Q: What does r2SCAN give for hydrogen at an interstitial site near the junction of orthorhombic-phase HfO$_{2}$(100) and amorphous SiO$_{2}$ (1.8 Å deep in the amorphous SiO$_{2}$ measured from interface #1, number of bonds: 1 to O for charge +1 e, 1 to Si for charge -1 e) (remark: one site in one model; the H stays a proton, with its electrons on the stack's own atoms; the same calculation in HSE06 missed its lab check)?
A: The U_eff (q = 0) is -2.92 eV.

Q: What does HISS give for an O vacancy near the interface of nitrided SiO2 on 4H-SiC(11-20) (at a depth of 0.6 Å in amorphous SiO$_{2}$ from interface 1, 2-fold coordinated by Si) (remark: one site in one model; the defect moves or rebonds away from this site; the same calculation in HSE06 missed its lab check)?
A: The U_eff (q = -1) is -1.25 eV.

Q: What does r2SCAN give for a near-interface V_Ga for SiO$_{2}$ on polar-face Al$_{0.25}$Ga$_{0.75}$N (depth 5.8 Å into Al$_{0.25}$Ga$_{0.75}$N from interface 1 (metal-face Al$_{0.25}$Ga$_{0.75}$N(0001)/SiO$_{2}$ interface), bonded to 4 N) (remark: one site in one model; a broken-symmetry spin state; the same calculation in HSE06 missed its lab check)?
A: The U_eff (q = 0) is 0.80 eV.

Q: What does TASK give for oxygen at an interstitial site near the junction of orthorhombic-phase Hf$_{0.5}$Zr$_{0.5}$O$_{2}$(100) and amorphous SiO$_{2}$ (0.4 Å into the orthorhombic Hf0.5Zr0.5O2 from interface 2, bonded to 1 Hf + 1 Si + 1 Zr at charge +2, bonded to 1 Hf + 1 Si + 1 Zr at charge -2) (remark: one site in one model; its rebonding leaves an atom further out short of a bond; the defect moves or rebonds away from this site; its depth differs with its charge; the same calculation in HSE06 missed its lab check)?
A: The U_eff (q = +1) is 0.69 eV.

Q: What does r2SCAN+rVV10 give for interstitial oxygen near the interface between amorphous HfO$_{2}$ and monolayer MoS$_{2}$ (0.2 Å into the monolayer MoS2 from interface 2, bonded to 1 Hf + 1 S at charge 0, bonded to 1 H + 2 Hf at charge -2) (remark: one site in one model; the defect moves or rebonds away from this site; its depth differs with its charge; the same calculation in HSE06 missed its lab check)?
A: The U_eff (q = -1) is -0.73 eV.

Task: estimate the TASK result for interstitial O near the interface of Hf$_{0.5}$Zr$_{0.5}$O$_{2}$/SiO$_{2}$ on Si(001) (SiO$_{2}$ on the lower Si(001) face, interface 4, 0.1 Å into the Si, bonded to 2 Si for q = 0, to 2 Si for q = -2) (remark: one site in one model; the defect moves or rebonds away from this site; not converged with the cell's size; its depth differs with its charge; the same calculation in HSE06 missed its lab check).
Answer: U_eff (q = -1) 0.04 eV

Task: estimate the HSE06 result for extra O atom at an interstitial site near the amorphous ZrO$_{2}$/amorphous Al$_{2}$O$_{3}$ interface (interface 2, depth 2.6 Å into a-Al$_{2}$O$_{3}$, CN(Al) = 2 and CN(O) = 1 for charge +2, CN(Al) = 3 for charge -2) (remark: one site in one model; the defect moves or rebonds away from this site; not converged with the cell's size; its depth differs with its charge; this method missed its lab check).
Answer: U_eff (q = -1) -0.41 eV

Q: What does TASK give for Zn_Al near the a-Al$_{2}$O$_{3}$/a-InGa$_{3}$Zn$_{2}$O$_{8}$ interface (at a depth of 0.2 Å in amorphous InGa$_{3}$Zn$_{2}$O$_{8}$ from interface 1, 5-fold coordinated by O) (remark: one site in one model; involves a charge at which the stack's own anions bond to each other; the same calculation in HSE06 missed its lab check)?
A: The U_eff (q = 0) is -0.07 eV.

Task: estimate the HISS result for interstitial H near the interface of SiO2 on relaxed Si0.25Ge0.75(001) (1.8 Å into the Si0.25Ge0.75 from interface 2, bonded to 1 Ge + 1 Si at charge +1, bonded to 1 Si at charge -1) (remark: one site in one model; the same calculation in HSE06 missed its lab check).
Answer: U_eff (q = 0) -0.01 eV

Q: What does HISS give for interstitial H near the interface of Al2O3 on cation-terminated In0.5Ga0.5As(001) (4.3 Å into the In0.5Ga0.5As from interface 1, the upper cation-terminated (001) face of In0.5Ga0.5As against Al2O3, bonded to 1 As at charge +1, bonded to 1 Ga at charge -1) (remark: one site in one model; its depth differs with its charge; the same calculation in HSE06 missed its lab check)?
A: The U_eff (q = 0) is -0.69 eV.

Task: estimate the r2SCAN+rVV10 result for interstitial H near the interface of amorphous Al2O3 on SnO(001) (5.3 Å into the SnO from interface 2, bonded to 1 O at charge +1, bonded to 2 Sn at charge -1) (remark: one site in one model; the same calculation in HSE06 missed its lab check).
Answer: U_eff (q = 0) -0.30 eV

Task: estimate the r2SCAN result for hydrogen at an interstitial site near the junction of orthorhombic-phase HfO$_{2}$(100) and amorphous Al$_{2}$O$_{3}$ (3.6 Å deep in the amorphous Al$_{2}$O$_{3}$ measured from interface #1, number of bonds: 1 to O for charge +1 e, 2 to Al for charge -1 e) (remark: one site in one model; includes a wider rearrangement of the stack; the same calculation in HSE06 missed its lab check).
Answer: U_eff (q = 0) -2.98 eV

Task: estimate the TASK result for V_Al near the interface of coherently strained Al$_{0.5}$Ga$_{0.5}$N on GaN(0001) (Al$_{0.5}$Ga$_{0.5}$N side of interface 2, which is the N-polar (000$\bar{1}$) face of GaN, 3.5 Å in, 4 N nearest neighbours) (remark: one site in one model; the defect moves or rebonds away from this site; not converged with the cell's size; the same calculation in HSE06 missed its lab check).
Answer: U_eff (q = +3) 1.06 eV

Task: estimate the TASK result for interstitial O near the interface of Al2O3 on 4H-SiC(0001) (0.4 Å into the amorphous Al2O3 from interface 2, the C face, (000-1), of 4H-SiC against Al2O3, bonded to 1 C + 2 Si at charge +2, bonded to 1 Al + 1 C at charge -2) (remark: one site in one model; includes a wider rearrangement of the stack; involves a charge that breaks a bond of the interface's own; not converged with the cell's size; the same calculation in HSE06 missed its lab check).
Answer: U_eff (q = 0) 1.25 eV and U_eff (q = -1) -0.33 eV

Task: estimate the r2SCAN result for N on Si's site near the interface of pseudomorphic Si0.75Ge0.25 on Si(001) (distance from interface 1 into Si$_{0.75}$Ge$_{0.25}$ = 3.1 Å, 4 bonds to Si) (remark: one site in one model; the same calculation in HSE06 missed its lab check).
Answer: U_eff (q = 0) 0.54 eV

Task: estimate the HISS result for interstitial O in amorphous In-Ga-Zn oxide (In:Ga:Zn = 2:1:2) (at a site where it rests at charge 0 as a peroxide ion, with O bonded to Zn at 1.94 Å, Zn at 1.95 Å, and O bonded to Ga at 1.90 Å, Zn at 2.10 Å) (remark: a learned potential made the glass; not checked against measurements, and a related check on crystals missed; a single hole may be bound too weakly; one site in one model; includes a lasting rearrangement of the glass; a lower form of another sort isn't counted).
Answer: effective two-electron correlation energy (U_eff) -1.14 eV

Task: estimate the HISS result for V_In near the interface of coherently strained In$_{0.5}$Ga$_{0.5}$As on InP(001) (distance from interface 1 into In$_{0.5}$Ga$_{0.5}$As = 5.1 Å, 4 bonds to As) (remark: one site in one model; the same calculation in HSE06 missed its lab check).
Answer: U_eff (q = -2) 0.28 eV

Task: estimate the HSE06 result for interstitial O near the interface of amorphous SiO2 on amorphous InGaZnO4 (3.7 Å into the amorphous InGaZnO4 from interface 1, bonded to 1 O at charge +2, bonded to 2 Ga + 1 In at charge -2) (remark: one site in one model; includes a wider rearrangement of the stack; the defect moves or rebonds away from this site; its depth differs with its charge; this method missed its lab check).
Answer: U_eff (q = 0) 1.11 eV

Q: What does HISS give for W_Si close to the SiO$_{2}$–Si$_{3}$N$_{4}$ interface (z = 1.2 Å into a-SiO$_{2}$ (z = 0 at interface 2), bonding neighbors: 1 N, 3 O) (remark: one site in one model; includes a wider rearrangement of the stack; not converged with the cell's size; the same calculation in HSE06 missed its lab check)?
A: The U_eff (q = -1) is -0.06 eV.

Task: estimate the r2SCAN result for interstitial H near the interface of Si$_{3}$N$_{4}$ with Al$_{0.25}$Ga$_{0.75}$N of either polarity (Si$_{3}$N$_{4}$ side of interface 2 between N-polar Al$_{0.25}$Ga$_{0.75}$N(000$\bar{1}$) and amorphous Si$_{3}$N$_{4}$, depth 0.1 Å, coordinated by 1 N in the +1 charge state and 1 Si in the -1 state) (remark: one site in one model; the H stays a proton, with its electrons on the stack's own atoms; the same calculation in HSE06 missed its lab check).
Answer: U_eff (q = 0) -0.97 eV

Task: estimate the HISS result for H_i near the SiO$_{2}$/Si-strained Si$_{0.75}$Ge$_{0.25}$(001) interface (0.6 Å deep in the amorphous SiO$_{2}$ measured from interface #1, number of Si bonds 1 for charge +1 e and 1 for charge -1 e) (remark: one site in one model; includes a wider rearrangement of the stack; its rebonding leaves an atom further out short of a bond; the same calculation in HSE06 missed its lab check).
Answer: U_eff (q = 0) 0.50 eV

Q: What does TASK give for V_As near the interface of coherently strained Al$_{0.25}$Ga$_{0.75}$As on GaAs(001) (distance from interface 1 into GaAs = 0.7 Å, 4 bonds to Ga) (remark: one site in one model; the defect moves or rebonds away from this site; not converged with the cell's size; the same calculation in HSE06 missed its lab check)?
A: The U_eff (q = -1) is 0.44 eV and the U_eff (q = -2) is -0.43 eV.

Q: What does r2SCAN give for interstitial hydrogen near the interface between HfSiO$_{4}$ and Si(001) (0.2 Å deep in a-HfSiO$_{4}$ beyond interface no. 2 (lower Si(001) face), attached to 1 O at charge state +1, to 1 Si at charge state -1) (remark: one site in one model; its depth differs with its charge; the same calculation in HSE06 missed its lab check)?
A: The U_eff (q = 0) is 0.24 eV.

Q: What does DD-PBE0 give for oxygen interstitial (O_i) in a-In-Ga-Zn-O with In:Ga:Zn = 1:3:6 (site where the 0 charge state forms a peroxide anion, each O coordinated to two Zn, at 1.96 and 1.98 Å for one O and 2.01 and 2.07 Å for the other) (remark: a learned potential made the glass; not checked against measurements, and a related check on crystals missed; a single hole may be bound too weakly; one site in one model; includes a lasting rearrangement of the glass)?
A: The effective two-electron correlation energy (U_eff) is -0.85 eV.